First-principles data

Q: What does B3LYP-D4/C-PCM give for the second transition state in the aqueous oxidation of the Si-C bond of Si(OH)F2-CH2SiH3 (a cluster model of SiC or SiCO) by peracetic acid (3 further explicit waters, etchant at 1 mol/L, multistep oxidation; at this point: Si-O forms and H transfer)?
A: The Si–C distance to the leaving group is 1.871 Å, the magnitude of the imaginary frequency ν‡ is 67 cm^-1, the d(Si–O) of the forming bond is 2.491 Å and the angle between the incoming and leaving groups at the reaction center is 170 deg.

Task: estimate the B3LYP-D4/C-PCM result for the second transition state in the aqueous cleavage of the Si-C bond of SiF3-CH3 (a cluster model of a low-k organosilicate) by water (1 further explicit water, in pure water, associative path; at this point: Si-C breaks and 2 H transfers).
Answer: Si–C distance to the leaving group 2.012 Å and magnitude of the imaginary frequency ν‡ 1224 cm^-1

Q: What does ωB97X-D3(BJ) give for the transition state of the gas-phase ligand exchange PtH(CH3)2Cp + SiH4 → PtH2(CH3)Cp + SiH3CH3 (singlet path)?
A: The bond-forming Si···C distance is 2.29 Å and the Mayer bond index for the forming Si-C bond is 0.51.

Task: estimate the ωB97X-D3(BJ) result for the transition state of the gas-phase reaction CoCp2 + SiCl(OSiH3)3 → CoCpCl + Si(OSiH3)3(cyclo[CHCHCHCHCH]) (doublet path; second reactant: a molecular model of a chloride; surface modeled: silica).
Answer: bond-forming Si···C distance 1.89 Å and Mayer bond index for the forming Si-C bond 0.91

Q: What does ωB97X-D3(BJ) give for the transition state of the gas-phase protolysis Si(CH3)3(N(CH3)2) + CH3C(O)OH → Si(CH3)2(N(CH3)2)(OC(CH3)(O)) + CH4 (singlet path)?
A: The d(Si–C) of the breaking bond is 2.15 Å, the Mayer bond order of the scissile silicon–carbon bond is 0.62, the d(H–O) of the breaking bond is 1.32 Å, the Mayer bond order of the scissile hydrogen–oxygen bond is 0.38, the bond-forming Si···O distance is 2.16 Å and the Mayer bond index for the forming Si-O bond is 0.46.

Task: estimate the B3LYP-D4/C-PCM result for the intermediate in the aqueous cleavage of the Si-C bond of SiF3-CH2OH (a cluster model of a low-k film, as made or after a plasma) by water (3 further explicit waters, in pure water, associative path; at this point: adduct).
Answer: Si–C distance to the leaving group 1.891 Å, d(Si–O) of the new bond 1.690 Å and new bond–leaving group bond angle 121 deg

Q: What does B3LYP-D4/C-PCM give for the second transition state in the aqueous cleavage of the Si-C bond of SiF3-CH2SiH3 (a cluster model of SiC or SiCO) by water (helped by NH3) (3 further explicit waters, etchant at 1 mol/L, associative path; at this point: Si-O forms, Si-C breaks and H transfer)?
A: The Si–C distance to the leaving group is 2.236 Å, the magnitude of the imaginary frequency ν‡ is 1431 cm^-1, the d(Si–O) of the forming bond is 1.855 Å and the angle between the incoming and leaving groups at the reaction center is 77 deg.

Task: estimate the B3LYP-D4/C-PCM result for the wet-etch intermediate for aqueous cleavage of the Si-C bond in Si(OH)3-CH3, a cluster model of carbon-doped oxide low-k, by HF2⁻ (2 further explicit waters, etchant at 1 mol/L, associative path; at this point: adduct).
Answer: Si–C distance to the leaving group 1.873 Å, d(Si–F) of the new bond 1.760 Å and new bond–leaving group bond angle 94 deg

Task: estimate the B3LYP-D4/C-PCM result for the second transition state in the aqueous cleavage of the Si-C bond of SiH-CH2 at a corner of the cage Si4(CH2)6, whose other corners bear H (a cluster model of SiC) by water (3 further explicit waters, in pure water, associative path; at this point: Si-C breaks and H transfer).
Answer: Si–C distance to the leaving group 2.485 Å and magnitude of the imaginary frequency ν‡ 375 cm^-1

Q: What does B3LYP-D4/C-PCM give for the third transition state in the aqueous cleavage of the Si-C bond of Si(OH)2F-CH2SiH3 (a cluster model of SiC or SiCO) by two HF (3 further explicit waters, etchant at 1 mol/L, its parts already together, associative path; at this point: Si-C breaks and H transfer)?
A: The Si–C distance to the leaving group is 2.178 Å and the magnitude of the imaginary frequency ν‡ is 1366 cm^-1.

Task: estimate the B3LYP-D4/C-PCM result for the second transition state in the aqueous oxidation of the Si-C bond of Si(OH)2F-CH2SiH3 (a cluster model of SiC or SiCO) by H2SO5 (3 further explicit waters, etchant at 1 mol/L, its parts already together, multistep oxidation; at this point: C-O forms, Si-C breaks, O-O breaks and 2 H transfers).
Answer: Si–C distance to the leaving group 1.979 Å and magnitude of the imaginary frequency ν‡ 532 cm^-1

Q: What does B3LYP-D4/C-PCM give for the first transition state in the aqueous cleavage of the Si-C bond of Si(OH)F2-CH3 (a cluster model of a low-k organosilicate) by NH2O⁻ (3 further explicit waters, etchant at 1 mol/L, associative path; at this point: 2 Si-O bonds form and H transfer)?
A: The Si–C distance to the leaving group is 1.872 Å and the magnitude of the imaginary frequency ν‡ is 159 cm^-1.

Q: What does B3LYP-D4/C-PCM give for the intermediate in the aqueous cleavage of the Si-C bond of SiF3-C2H5 (a cluster model of a low-k film, as made or after a plasma) by acid hydrolysis with H3O⁺ (3 further explicit waters, etchant at 1 mol/L, associative path; at this point: adduct)?
A: The Si–C distance to the leaving group is 1.860 Å, the d(Si–O) of the new bond is 2.016 Å and the new bond–leaving group bond angle is 89 deg.

Q: What does ωB97X-D3(BJ) give for the gas-phase reaction Mo(MeCp)(CO)(NO) + Si(CH3)(OSiH3)3 → Mo(Si(OSiH3)3)(MeCp)(CH3)(CO)(NO) (second reactant: a molecular model of a methyl; surface modeled: a low-k organosilicate) (remark: the path may end in a higher isomer of the product)?
A: The Si–C distance in the product (broken bond) is 4.42 Å, the Mayer bond order of the broken Si-C bond in the product is 0.00, the interatomic distance R(Mo-Si) of the newly created bond in the product is 2.48 Å, the Mo–Si Mayer bond order in the product (new bond) is 0.85, the interatomic distance R(Mo-C) of the newly created bond in the product is 2.24 Å and the Mo–C Mayer bond order in the product (new bond) is 1.00.

Task: estimate the B3LYP-D4/C-PCM result for the first intermediate in the aqueous cleavage of the Si-C bond of SiF3-CF3 (a cluster model of a low-k film, as made or after a plasma) by HF2⁻ (3 further explicit waters, etchant at 1 mol/L, associative path; at this point: adduct).
Answer: Si–C distance to the leaving group 1.971 Å

Q: What does ωB97X-D3(BJ) give for the transition state of the gas-phase reaction Hf(MeCp)2(CH3)2 + cyclo[OSiH2OSiH2OSiH2] → Hf(OSiH2OSiH2OSiH2(cyclo[C(CH3)CHCHCHCH]))(MeCp)(CH3)2 (singlet path; second reactant: a molecular model of a siloxane ring of three Si; surface modeled: silica) (remark: another of the model's groups binds in the highest saddle, which may lie too low)?
A: The bond-forming Si···C distance is 2.05 Å and the Mayer bond index for the forming Si-C bond is 0.72.

Task: estimate the B3LYP-D4/C-PCM result for the third transition state in the aqueous cleavage of the Si-C bond of SiF3-CH2NH2 (a cluster model of a low-k film, as made or after a plasma) by HF (3 further explicit waters, etchant at 1 mol/L, associative path; at this point: Si-C breaks and H transfer).
Answer: Si–C distance to the leaving group 2.330 Å and magnitude of the imaginary frequency ν‡ 1485 cm^-1